At the DFT (PBEsol) level, La₂YGa (space group P4/mmm) (using the La₂YSn cell parameters) (remark: doubtful) shows a density of states within about 0.2 eV of the Fermi energy of 1.143 states/eV per atom. At the HSEsol level, HfCu₂ (space group P6/mmm) ((0001) biaxial strain, ε = +0.75%) shows a density of states within about 0.2 eV of the Fermi energy of 0.371 states/eV per atom, a ⟨v_F⟩ of 5.605 10⁵ m/s and an avg. in-plane stress (+ = tension) of 2.325 GPa. According to DFT (PBEsol), Sr₄ZnAu (space group P4/mmm) has a density of states within about 0.2 eV of the Fermi energy of 1.339 states/eV per atom, an unscreened plasma energy averaged over polarisation directions of 3.017 eV, an in-plane Drude plasma frequency of 2.898 eV, a Drude plasma energy ħω_p along the c axis of 3.241 eV, a directionally averaged resistivity–mean free path product of 16.28 10⁻¹⁶ Ω m² and an in-plane ρ_0 × λ (⊥ c) of 17.26 10⁻¹⁶ Ω m². At the DFT (r2SCAN) level, GeSi8C (space group R3m) (+0.5% biaxial strain in the (10-10) plane) shows a density of states within about 0.2 eV of the Fermi energy of 0.041 states/eV per atom, a strain energy of 0.626 meV per atom and an avg. in-plane stress (+ = tension) of 1.098 GPa. At the mBEEF level, Mo₂ReSSe₅ (space group Cm) ((001) in-plane biaxial strain of -2.4%, no out-of-plane cell relaxation) shows a density of states within about 0.2 eV of the Fermi energy of 0.422 states/eV per atom. At the revTPSS level, Y₂LiSn (space group P4/mmm) shows a density of states within about 0.2 eV of the Fermi energy of 0.811 states/eV per atom and a ⟨v_F⟩ of 3.109 10⁵ m/s. At the r²SCAN+rVV10 level, PdV (space group Pm3̄m) shows a density of states within about 0.2 eV of the Fermi energy of 1.135 states/eV per atom and a largest single-site spin moment (m_max) of 2.187 μB. According to OFR2, hexagonal ZrO (space group P-62m) has a density of states within about 0.2 eV of the Fermi energy of 0.037 states/eV per atom. At the DFT-LDA level, Ni₅SbTe₂ (space group I4/mmm) shows a density of states within about 0.2 eV of the Fermi energy of 0.745 states/eV per atom. According to v2-sregTM, In₄N₃As (space group Pm) (using the In₄N₃P cell parameters) has a density of states within about 0.2 eV of the Fermi energy of 0.084 states/eV per atom. At the DFT (r2SCAN) level, ZrNbSe4 (space group I-4m2) shows a density of states within about 0.2 eV of the Fermi energy of 0.484 states/eV per atom, an unscreened plasma energy averaged over polarisation directions of 2.518 eV, an in-plane Drude plasma frequency of 2.871 eV, a Drude plasma energy ħω_p along the c axis of 1.596 eV, a directionally averaged resistivity–mean free path product of 28.90 10⁻¹⁶ Ω m² and an in-plane ρ_0 × λ (⊥ c) of 22.47 10⁻¹⁶ Ω m². According to DFT (PBEsol), RbBi2 (space group Fd-3m) (remark: doubtful) has a density of states within about 0.2 eV of the Fermi energy of 0.678 states/eV per atom.